Calculated properties

tetragonal MgMnSe$_2$ (#115), ε$_{biax}$ = +1% in the (001) plane by DFT-PBEsol => electron effective mass 1.95 m0
BiTiBaNaO6 (F-43m, no. 216), ε_biax = +1% in the (001) plane, all other strains zero by DFT-PBEsol (remark: doubtful) => directionally averaged hole effective mass (harmonic mean) 1.296 m0
orthorhombic Sr$_4$In$_2$Cu$_6$Sn$_3$Ge$_5$ (#42) by DFT-r2SCAN => mean density of states in a window of roughly ±0.4 eV centred on E$_F$ 0.275 states/eV per atom
Mg2SnSiN4 (I-42m), +0.5% uniaxial strain along [001] by DSH => strong-absorption onset (α = 10 μm⁻¹) 4.739 eV, spectral reflectance at 589 nm 13.02 %, n(589 nm) 2.129, Im(ñ) at 589 nm 0.000, n(193 nm) 2.807, Im(ñ) at 193 nm 0.767
IrRuO3 (Pm-3m) by revTPSS (remark: doubtful) => cell volume per atom 11.3 Å3/atom
monoclinic InAg$_2$Sn$_4$ (#12) by rev-vdW-DF2 => mean density of states in a window of roughly ±0.2 eV centred on E$_F$ 0.497 states/eV per atom
C15 ZrCo$_2$ (#227) by EAM (force field) (remark: without LO-TO splitting) => highest optical phonon frequency at Γ 378 cm^-1
orthorhombic RuNi$_5$Si$_6$ (#25) by DFT-HSE06 => cell volume per atom 11.6 Å3/atom
orthorhombic TaW$_3$Ni$_2$ (#65) by DFT (LDA) => calculated band gap E$_g$ 0.00 eV
rhombohedral Ti$_7$Ni$_6$ (#166) by DFT-r2SCAN => formation energy per atom -0.35 eV atom⁻¹
tetragonal TiTa$_7$ (#123) by DFT-PBEsol => cell volume per atom 17.5 Å3/atom
hexagonal Fe$_4$SnC$_2$Se (#187) by DFT-PBEsol => calculated band gap E$_g$ 0.00 eV
tetragonal USn$_3$ (#123), ε$_{biax}$ = +4.5% in the (110) plane by PBEsol+SOC => calculated band gap E$_g$ 0.00 eV [experimental value: unstrained USn3 (Pm-3m): band gap 0 eV (a metal, no gap)]
rhombohedral BaSrCd$_2$ (#160), lattice fixed to that of BaSrZn$_2$ by SOGGA => calculated band gap E$_g$ 0.00 eV
tetragonal CoPtPdCu (#99), ↑↑ spin arrangement by AM05 => cell volume per atom 12.9 Å3/atom
triclinic Cu$_3$AgPb$_2$Te$_6$ (#1) by DFT-PBEsol => mean density of states in a window of roughly ±0.4 eV centred on E$_F$ 0.522 states/eV per atom
hexagonal SnGe (#186) by DFT-r2SCAN => bulk modulus B$_0$ 55 GPa
tetragonal Sn$_3$Ge (#122) by DFT-r2SCAN => cell volume per atom 25.4 Å3/atom
cubic W$_2$CrMn (#225) by SOGGA11 => min. optical phonon freq. at Γ (imag. as negative) 140.2 cm^-1
tetragonal GdMn$_2$Si$_2$ (#139), ε$_{biax}$ = +0.8% in the (001) plane by DFT-r2SCAN => cell volume per atom 16.2 Å3/atom
orthorhombic MnFeCd (#62) by DFT-PBEsol => theoretical density 8.566 g/cm³, average nearest-neighbor distance ⟨d$_{NN}$⟩ 2.578 Å, lattice parameter a 4.785 Å, b 4.470 Å, lattice constant c 8.093 Å, mean distance between the cadmium site and the 12 closest atoms 2.760 Å
monoclinic HfH$_2$S$_2$ (#12) by DFT (LDA) (remark: doubtful) => directionally averaged hole effective mass (harmonic mean) 0.356 m0
B2Al3P5 (R3m) by PET-OMat-S (machine-learned potential) => formation energy per atom -0.27 eV atom⁻¹
FeCu7 (I4/mmm) by DFT-HSE06 => mean density of states in a window of roughly ±0.2 eV centred on E$_F$ 0.193 states/eV per atom, spin polarization P close to the Fermi level 8.86 %, max. atomic spin moment m$_s$ 3.481 Bohr magnetons
hexagonal Ba$_3$Mg$_3$In$_2$Ga (#189), ε$_{biax}$ = +3% in the (11$\bar{2}$0) plane by DFT (LDA) => mean density of states in a window of roughly ±0.2 eV centred on E$_F$ 0.895 states/eV per atom
monoclinic CH$_7$N$_7$O$_4$ (#7), under 2 GPa pressure by DFT (LDA) (remark: doubtful) => directionally averaged hole effective mass (harmonic mean) 4.167 m0
CaSe (P63/mmc) by DFT-r2SCAN => isotropic shear modulus μ (Hill approximation) 33.71 GPa, Hill Young's modulus E$_H$ 83.04 GPa, C$_{11}$ 91.97 GPa, C$_{12}$ 34.15 GPa, C$_{13}$ 23.12 GPa
cubic FeZn$_6$ (#225), ε$_{biax}$ = +1% in the (111) plane by DFT-PBEsol (remark: doubtful) => max. atomic spin moment m$_s$ 1.278 Bohr magnetons
trigonal Pt$_2$ZnGe$_2$ (#164), under 6 GPa pressure by r²SCAN+D3(BJ) => mean density of states in a window of roughly ±0.2 eV centred on E$_F$ 0.368 states/eV per atom
rhombohedral Y$_2$CoAgO$_6$ (#148) by BEEF-vdW (remark: doubtful) => max. atomic spin moment m$_s$ 0.812 Bohr magnetons
orthorhombic Al$_2$In$_2$NPAs$_2$ (#38) by HSEsol => calculated band gap E$_g$ 0.49 eV
CoCu4In (F-43m) by mBEEF (remark: doubtful: the cells may be in different spin or electronic states, so their differences needn't come from the stated change) => magnetization M 0.29 μ_B/atom